Simulation summary

Task: estimate the r2SCAN result for MgAg2Al (P4/mmm).
Answer: theoretical band gap 0.00 eV